Computed values

compound, space group, functional, result
BaGa₂Pd₅, Immm, r²SCAN, volume-normalized absorption cross section of a small nanosphere in water (400–700 nm) 15 μm²/μm³; volume-normalized absorption cross section of a small nanosphere in water (700–1350 nm) 5.3 μm²/μm³
BrClNpSe₂, P1̄, r2SCAN+rVV10, absolute local spin moment on Np including SOC 2.97 μ_B
Ti4Co5In, P4/mmm, r²SCAN, spectral reflectance R(λ) at 450 nm 54 %; spectral reflectance R(λ) at 550 nm 50 %; spectral reflectance R(λ) at 633 nm 51 %; spectral reflectance R(λ) at 650 nm 51 %
C20H20Cu5N6O14, P-1, r2SCAN+rVV10, E_f -0.43 eV atom⁻¹
YbUO4, R-3m, r2SCAN+U, E_f -3.62 eV atom⁻¹
CdO₇Rb₄Si₂, P1̄, r²SCAN, volume per atom 19.1 Å3/atom
jalpaite Ag₃CuS₂, -, r²SCAN, E_f -0.13 eV atom⁻¹
Bi₅ISr₈, I4̄, r2SCAN+rVV10, average QTAIM atomic volume of Sr 22.3 Å^3; average QTAIM atomic volume of Bi 58.1 Å^3; average QTAIM atomic volume of I 51.2 Å^3
Co₂Ga₂La, I4/mmm, r²SCAN, E_f -0.35 eV atom⁻¹
BiCa₂OSbSr₂, I4mm, r2SCAN shifted to the HSE06 gap + SOC, static refractive index n(0) 2.83; ε_∞ 7.98; real refractive index (589 nm) 3.29; double refraction at long wavelengths 0.124; optical anisotropy Δn (589 nm) 0.038; direct absorption onset at α = 1 μm⁻¹ 1.10 eV
AsRuTa, P6̄m2, r²SCAN, imaginary part of the dielectric constant due to interband transitions at 3 eV 30; imaginary part of the dielectric constant due to interband transitions at 5 eV 13
TaVW, Imma, r²SCAN, perceptual lightness L* 82; CIELAB a* 0.00; b* coordinate in CIELAB colour space -1; CIELAB chroma C* 1
Cl₆Rb₃Sc, Fm3̄m, r2SCAN+rVV10, mass density 2.59 g/cm^3
C24H18N10O10, P-1, r2SCAN+rVV10 shifted to the HSE06 gap, n(589 nm) at 36° from the b axis 1.53; real part of the refractive index at 589 nm with the electric field 40° off the a axis 1.99; n at 589 nm along the indicatrix axis 36° from the crystallographic c axis 2.12
Na3Cr3SiS8, R-3m, r²SCAN, effective mass of electrons 0.89 m₀
BiO₆SbSr₂, P2₁/c, r²SCAN, stiffness coefficient c11 204 GPa; stiffness coefficient c12 115 GPa; stiffness coefficient c13 85.6 GPa; stiffness coefficient c22 214 GPa; stiffness coefficient c23 81.6 GPa; stiffness coefficient c33 231 GPa